Q: What does r2SCAN give for La2Mg4CoIr [Amm2]?
A: The asymmetry parameter of the electric field gradient at Co is 0.59, the EFG Vzz (Ir) is 29.4 ×10²¹ V/m² and the asymmetry parameter of the electric field gradient at Ir is 0.95.

Task: estimate the r²SCAN+rVV10 with HSE06 band edges result for hexagonal GaN(0001)A/cubic BP(111)B.
Answer: VBO (GaN − BP) -1.61 eV and CBO (GaN − BP) -0.36 eV

Q: What does r2SCAN give for AlInIrO6 [P-31c]?
A: The EFG Vzz (Ir) is 6.01 ×10²¹ V/m², the asymmetry parameter of the electric field gradient at Ir is 0.04, the magnitude of the Ir quadrupole coupling constant is 118 MHz and the maximum iridium nuclear quadrupole resonance (NQR) frequency is 59.3 MHz.

Task: estimate the r2SCAN result for CMn2Zn [R-3m].
Answer: elastic modulus (E) 199 GPa and hydrostatic bulk modulus 119 GPa

Q: What does r²SCAN with HSE06 band edges give for Cl on the O site (Cl_O) in Ca9CdO10 [C2/m] (lattice site 8j, frac. coords. 0.25 0.1 0.25, grown under conditions where the defect forms most readily) (remark: further charges may be stable)?
A: The formation energy in the +1 charge state with the Fermi level at the valence band maximum is -0.91 eV.

Task: estimate the r2SCAN result for Sc5Au2Sb [I4/mcm].
Answer: EFG Vzz (Au) -20.8 ×10²¹ V/m², asymmetry parameter of the electric field gradient at Au 0.98, magnitude of the Au quadrupole coupling constant 275 MHz and maximum gold nuclear quadrupole resonance (NQR) frequency 158 MHz

Q: What does r2SCAN give for AlAu2Cu [C2/m]?
A: The EFG Vzz (Au) is -5.27 ×10²¹ V/m², the asymmetry parameter of the electric field gradient at Au is 0.89, the magnitude of the Au quadrupole coupling constant is 69.7 MHz and the maximum gold nuclear quadrupole resonance (NQR) frequency is 39.2 MHz.

Task: estimate the r2SCAN result for the 193Ir Mössbauer spectrum of Ti2Mn2RhIrGa2 [P-4m2].
Answer: Mössbauer quadrupole splitting of iridium -0.19 mm/s, EFG Vzz (Ir) -1.25 ×10²¹ V/m² and asymmetry parameter of the electric field gradient at Ir 0.00

Task: estimate the r2SCAN result for recoil-free γ-ray resonance absorption by gold-197 in AuIn5Rh6 [Cmmm].
Answer: Mössbauer quadrupole splitting of gold -0.10 mm/s

Task: estimate the r²SCAN with HSE06 band edges result for interstitial Ca (Ca_i) in CaO4Zn3 [Cm] (in the growth limit that most favours this defect) (remark: further charges may be stable).
Answer: formation energy (EF = Eg/2) 0.10 eV

Q: What does r²SCAN with HSE06 band edges give for O on the N site (O_N) in BMg3N3 [P4/mmm] (1c site (0.5, 0.5, 0), most favorable growth conditions for this defect)?
A: The formation energy (EF = Eg/2) is -0.62 eV.

Q: What does r²SCAN + SOC give for Fe6NiRh [Cmmm]?
A: The Rh orbital moment for magnetization along the a axis is 0.058 μB and the orbital contribution to the Rh magnetic moment with spins oriented along the c axis is 0.058 μB.

Q: What does r²SCAN+U give for BiW4O12 [Fmmm]?
A: The EFG Vzz (Bi) is 6.53 ×10²¹ V/m², the asymmetry parameter of the electric field gradient at Bi is 0.70, the magnitude of the Bi quadrupole coupling constant is 66.6 MHz and the maximum bismuth nuclear quadrupole resonance (NQR) frequency is 10.7 MHz.

Task: estimate the r2SCAN result for CuNpS3Sr [Cmcm].
Answer: asymmetry parameter of the electric field gradient at Sr 0.94, EFG Vzz (Cu) -1.46 ×10²¹ V/m² and asymmetry parameter of the electric field gradient at Cu 0.61

Task: estimate the r²SCAN + SOC result for Mn4Pt15Sn [P4/mmm].
Answer: magneto-crystalline anisotropy energy density K_MCA 0.98 MJ/m³, MCA energy 0.47 meV per magnetic atom, anisotropy field Ba 3.4 T, hardness parameter κ 1.54 and theoretical maximum energy product 104 kJ/m³

Task: estimate the r2SCAN result for AcGeIrO6 [P-31c].
Answer: EFG Vzz (Ir) -34.2 ×10²¹ V/m², asymmetry parameter of the electric field gradient at Ir 0.00, magnitude of the Ir quadrupole coupling constant 674 MHz and maximum iridium nuclear quadrupole resonance (NQR) frequency 337 MHz